crystal & theory & remark & energy relative to the P31c structure [meV/atom] \\
\hline
gamma-N4Si3 & DFT (LDA) & doubtful: it includes the strain energy of another functional's geometry & 68.59 \\